cubic gallium arsenide, complex formed by a Ga monovacancy and the H interstitial (V_Ga–H_i), charge -1, spin 1/2, about Cs symmetry, nucleus: As with 4 Ga at 2.45 to 2.47 Å, 4.14 Å from the atom with the most spin, mean of 2 alike
functional: PBEsol on HSE06 geometries
remark: probably depends on the cell's size; rough, as it's sensitive to the k-mesh
quadrupole coupling eQVzz/h of ⁷⁵As: -5.11 MHz

wurtzite aluminum nitride, As replacing Al (AsAl), charge +1, spin 1/2, about Cs symmetry, nucleus: As with 4 N at 1.92 to 2.04 Å, part of the defect, 2.04 Å from the atom with the most spin
functional: PBEsol on HSE06 geometries
remark: this charge is never the stable one; the sign means little, as η is near 1
quadrupole coupling eQVzz/h of ⁷⁵As: -6.08 MHz

α-quartz silica (space group P3221), complex formed by As replacing Si and C replacing Si (AsSi–CSi), charge 0, spin 1/2, about C1 symmetry, nucleus: As with 4 O at 1.73 to 1.90 Å, part of the defect and with the most spin
functional: r2SCAN on HSE06 geometries
remark: this charge is never the stable one
quadrupole coupling eQVzz/h of ⁷⁵As: -89.5 MHz
net spin on the atom (in its Voronoi cell): 0.366 electrons

4H-silicon carbide, complex formed by As replacing Si and a C monovacancy (AsSi–VC), 4H polytype, charge +2, spin 1/2, on the hexagonal site of C and the hexagonal site of Si, about C3v symmetry, nucleus: As with 3 C at 1.95 Å, part of the defect and with the most spin
functional: r2SCAN on HSE06 geometries
quadrupole coupling eQVzz/h of ⁷⁵As: -78.3 MHz
net spin on the atom (in its Voronoi cell): 0.222 electrons

diamond cubic silicon (space group Fd-3m), complex formed by substitutional As and the F interstitial (As_Si–F_i), charge +1, spin 1/2, about Cs symmetry, nucleus: As with 4 Si at 2.39 to 2.42 Å, part of the defect, 2.4 Å from the atom with the most spin
functional: r2SCAN on HSE06 geometries
remark: this charge is never the stable one; probably depends on the cell's size
quadrupole coupling eQVzz/h of ⁷⁵As: -33.6 MHz
net spin on the atom (in its Voronoi cell): 0.044 electrons